Re_6/m-HfO$_2$(-111) (clean surface), most favorable adsorption geometry found, cluster unreacted with the surface; r²SCAN+rVV10 (remark: this method missed its lab check; rests on an intact structure that is metastable against reacting with the surface); E$_b$/n relative to isolated adatoms (positive = attractive) 3.13 eV; energy required to detach a single atom from the cluster onto the bare surface as an isolated adatom 3.61 eV; energy to split into supported clusters of 4 and 2 atoms 4.69 eV; energy to split into supported clusters of 3 and 3 atoms 4.86 eV
α-quartz SiO$_2$ (P3$_2$21, #154), C-for-Si substitution next to a Ge-for-Si substitution, lowest-energy structure taken separately for each charge; DD-r²SCAN (remark: not checked against measurements); relaxation volume in charge state +1 with the Fermi level at the valence band maximum -13.8 Å3; Ω$_{rel}$ for q = +1 with E$_F$ at the conduction-band minimum 6.8 Å3